Simulation summary

Ca$_5$As$_5$P$_3$ (space group Cm, monoclinic) / rev-vdW-DF2 (remark: doubtful: it includes the strain energy of another functional's geometry) / energy of mixing from Ca5P8 and Ca5As8 in the C2/m structure: -8.376 meV/atom